Calculated properties

an isolated pair of neutral Sr and Lu atoms, lowest electronic state found, head-on collision, by centre-of-mass energy | scalar-relativistic LDA (remark: not checked against measurements) | classical turning point at 1000 eV 0.686 angstrom | classical turning point at 3000 eV 0.508 angstrom
single Mo adatom on Ru(0001) with Co in a quarter of its top layer | PBEsol (remark: not checked against measurements; the added element's arrangement is assumed) | lowest hopping diffusion barrier 0.621 eV
a-InGaZnO (In:Ga:Zn = 4:1:1), O atom (bonded to 4 In; 2.92 Å from the defect) at an O vacancy holding one H (charge -1; as H on metal; the missing O was bonded to 3 In and 1 Zn; nearest metals Ga at 1.7 Å, In at 1.7 Å, In at 2.5 Å, In at 2.9 Å and Zn at 3.2 Å) | LAK on r2SCAN geometries (remark: such values missed their lab check; a learned potential made the glass; metals trap two of the electrons, and in HSE06 such forms are almost never as stable as charge +1) | ¹⁷O NMR quadrupolar coupling parameter C_Q 1.69 MHz
amorphous SiO2 with 4.1 OH per nm², reaction O-H* + SiH(NMe2)3 → O-SiH(NMe2)2* + HNMe2 (SiH(NMe2)3 = tris(dimethylamino)silane) at a full inhibitor layer of (dimethylamino)trimethylsilane (bound by SiMe3(NMe2) + H* → SiC3H9* + C2H7N; 2.8 per nm²), 1.45 nm² cell, gas at 10 Pa | transition-state theory on optB88-vdW//r2SCAN+rVV10 (remark: not checked against measurements; a higher saddle may lie on the way; an unconfirmed saddle; one patch of a glass that a learned potential made; the by-product is still bonded; the slab has a lower form; with estimated vibrations) | lg(k_rev/s⁻¹), T = 250 °C 8.2
gaseous GaMeCl2⁻, doublet, anion of: dichloro(methyl)gallium | ωB97X-D3(BJ) | Ga partial atomic charge (Hirshfeld) 0.11 e | methyl ligand Hirshfeld charge q(Me) -0.28 e | q_Hirshfeld per Cl atom -0.41 e | Hirshfeld atomic spin population of gallium 0.70 | Hirshfeld-partitioned spin population of the methyl fragment 0.14 | Hirshfeld spin population ρ_spin of each Cl 0.08
sapphire (aluminum oxide), Os incorporated on the Al sublattice, total magnetic moment 1 μB for q = -4 and 2 μB for q = -5, metastable configuration at q = -4 | DD-r2SCAN (remark: one charge is never the lowest (negative U); the same atoms are lower as another defect; an unsure charge correction; such values missed their lab check) | Franck–Condon shift d_FC in charge state -4, from the geometry of charge state -5 1.76 eV | S_HR in charge state -4, from the geometry of charge state -5 52 | 1D effective phonon energy ħΩ, charge -4, -4/-5 CCD 28 meV | Franck–Condon shift d_FC in charge state -5, from the geometry of charge state -4 2.16 eV | S_HR in charge state -5, from the geometry of charge state -4 66 | 1D effective phonon energy ħΩ, charge -5, -4/-5 CCD 28 meV
a-InGaZnO (In:Ga:Zn = 1:1:2), Ga atom (neighbours O at 1.83, 1.84 and 1.85 Å; H at 1.62 Å; nearest metal Ga at 3.08 Å; 1.62 Å from the defect) at an O vacancy holding one H (charge -1; as H on metal; the missing O was bonded to 2 Ga and 1 Zn; nearest metals In at 1.8 Å, Zn at 2.1 Å, Ga at 2.7 Å, In at 3.0 Å and Ga at 3.1 Å) | LAK on r2SCAN geometries (remark: such values missed their lab check; a learned potential made the glass; it may ionize in a larger cell; metals trap two of the electrons, and in HSE06 such forms are almost never as stable as charge +1) | C_Q(⁷¹Ga) -13.3 MHz | EFG tensor asymmetry 0.55
amorphous ternary oxide containing gallium and zinc in a mole ratio of 2 to 1, Ga atom (bonded to 4 O at 1.78 to 1.88 Å), pristine structure from quench run 1 | LAK on r2SCAN geometries (remark: such values missed their lab check; a learned potential made the glass) | C_Q(⁷¹Ga) -18.4 MHz
β-silicon nitride, As incorporated on the N sublattice, 3-fold Si-coordinated N site, mean distance 1.74 Å, total magnetic moment 1 μB for q = -3 and 0 μB for q = -4 | HSE06 (remark: it has rearranged away from the named sites; one charge is never the lowest (negative U); an unsure charge correction) | (4-/3-) CTL above the VBM 4.98 eV | (4-/3-) CTL below the CBM 0.79 eV
Ca,O-codoped wurtzite Al₀.₆₇Sc₀.₃₃N with 8.33% of the cation sites occupied by Ca and 8.33% of the anion sites by O, cell and ions relaxed to zero stress, single Al₂₈Sc₁₆Ca₄N₄₄O₄ SQS cell | HSE06 (remark: the same calculation in r2SCAN+rVV10 missed its lab check) | in-plane optical dielectric constant (perpendicular to c) 4.68 | electronic contribution-only relative permittivity ε_∞,33, 3 ∥ c 4.82
Cl impurity at the fcc Rh Σ9 (221)[11̄0] symmetric tilt GB, solute in place of Rh, solute density per area 4.62 nm⁻² | r2SCAN + Landauer transport (remark: this method missed its lab check on pure metals' clean boundaries; the solute changed the boundary's structure; may not be converged) | additional specific resistance due to the solute 0.13 fΩ m² | specific resistance 0.535 fΩ m² | 1 − T̄ (T̄ = mean electron transmission probability) 54.7 % | ballistic Landauer conductance per unit area 1.023 ×10¹⁵ S/m²
cubic indium(III) oxide, Ca incorporated on the In sublattice, charge +1, spin 1, on the In site with 6 O at a mean 2.18 Å, about Ci symmetry, nucleus: In with 5 O at 2.08 to 2.21 Å, 2.55 Å from the atom with the most spin, mean of 2 alike | DD-PBE0 on HSE06 geometries (remark: a lower, rearranged state exists; the isotropic part lacks core polarization) | isotropic hyperfine coupling constant a_iso for ¹¹⁵In -105 MHz | axial hyperfine parameter b for indium-115 (with A∥ = a + 2b) -1.36 MHz